Computed values

In₅N₂As₂Sb [R3m, No. 160]
functional: PET-OMAD-S (machine-learned potential)
energy of formation: 0.1 eV/atom

Cu₄ZnSn [F4̄3m, No. 216]
functional: GGA-PBEsol
energy of formation: 0.0 eV/atom

Pb₂HfGeN₄ [Cm, No. 8]
functional: GGA-PBEsol
volume: 16 Å³/atom

Ti₃W₃Si₄ [Amm2, No. 38]
functional: PET-OMAD-S (machine-learned potential)
volume: 14 Å³/atom